First-principles data

Task: estimate the GW (G0W0 from PBE) result for c-BN (+2% (001) biaxial strain).
Answer: calculated band gap 5.49 eV
When unstrained BN (cubic, F-43m) is measured, the band gap is 6.1 eV (single crystal, indirect, absorption onset, reflectance and transmittance).

Q: What does GW (G0W0 from PBE) give for ZB InP (+1% (110) biaxial strain)?
A: The calculated band gap is 1.12 eV.
In the lab, InP (F-43m) shows a band gap of 1.3 eV (p-type).

Task: estimate the GW (G0W0 from PBE) result for B1 CaSe (P = 3 GPa).
Answer: calculated band gap 3.38 eV
Experimentally, CaSe (NaCl type, Fm-3m) at ambient pressure has a band gap of 3.85 eV (single crystal, 2 K, indirect, X conduction band to Γ valence band).

Q: What does HSEsol give for zinc-blende BP in F-43m (sheared by +1.12% between the [110] and [001] axes)?
A: The calculated band gap is 1.85 eV.
In the lab, unstrained BP (adamantine, F-43m) shows a band gap of 2.0 eV (300 K).

Task: estimate the HSE06 result for TiBr2 in Fm-3m.
Answer: calculated band gap 2.96 eV

Q: What does PBEsol give for ScGaN2 in R-3m?
A: The calculated band gap is 1.38 eV.

Task: estimate the r²SCAN+rVV10 result for MgO in Fm-3m.
Answer: calculated band gap 5.75 eV
When it is measured, the band gap is 8.0 eV (NaCl type).

Task: estimate the LDA result for TiO in P63/mmc.
Answer: calculated band gap 0.00 eV